DFT results

r2SCAN+rVV10 run on O₈W₂Zr (C2/c) finished: density = 6.97 g/cm³, energy above competing phases = 30 meV/atom, cohesive energy = 6.85 eV/atom [experimental value: O8W2Zr (P213): density = 5.072 g/cm³]
r²SCAN run on Ge₂Mn (I4/mcm) finished: density = 7.28 g/cm³, energy above competing phases = 172 meV/atom, cohesive energy = 3.59 eV/atom, states at Fermi level = 0.46 per eV per atom
r²SCAN run on kappa-Ga₂O₃ (Pna2₁) finished: density = 6.13 g/cm³, energy above competing phases = 16 meV/atom, cohesive energy = 4.91 eV/atom [experimental value: Ga2O3 (C2/m): cohesive energy = 4.94 eV per atom (heats of formation); Ga2O3 (α, R-3c): density = 6.44 g/cm³ (X-ray density)]
r²SCAN run on Co₄CuSe₈ (F4̄3m) finished: density = 6.41 g/cm³, energy above competing phases = 27 meV/atom, cohesive energy = 3.63 eV/atom, states at Fermi level = 0.66 per eV per atom
r²SCAN run on Fe₅Ga₂Si (C2/m) finished: density = 7.51 g/cm³, energy above competing phases = 105 meV/atom, cohesive energy = 4.27 eV/atom, states at Fermi level = 0.49 per eV per atom
r²SCAN run on CuNa₃O₂ (Ibam) finished: density = 3.39 g/cm³, energy above competing phases = 7 meV/atom, cohesive energy = 3.37 eV/atom
r2SCAN+rVV10 run on Ba₂BiInS₅ (Cmc2₁) finished: density = 5.15 g/cm³, energy above competing phases = -21 meV/atom, cohesive energy = 4.30 eV/atom [experimental value: density = 5.118 g/cm³ (single crystal, 293 K, X-ray density, single-crystal X-ray diffraction)]
r²SCAN run on AlMgY₃ (P4₂nm) finished: density = 3.80 g/cm³, energy above competing phases = 72 meV/atom, cohesive energy = 3.72 eV/atom, states at Fermi level = 0.85 per eV per atom
r²SCAN run on LaPRh₃ (I4mm) finished: density = 9.18 g/cm³, energy above competing phases = -11 meV/atom, cohesive energy = 5.71 eV/atom, states at Fermi level = 0.50 per eV per atom
r²SCAN run on perovskite LaLuO₃ finished: density = 8.16 g/cm³, energy above competing phases = -10 meV/atom, cohesive energy = 7.11 eV/atom
r2SCAN+rVV10 run on Ca₂Ir₂Si (C2/c) finished: density = 8.20 g/cm³, energy above competing phases = -62 meV/atom, cohesive energy = 5.66 eV/atom, states at Fermi level = 0.23 per eV per atom
GGA-PBEsol run on Gd3CuO6 (P-1) finished: density = 8.01 g/cm³, energy above competing phases = 9 meV/atom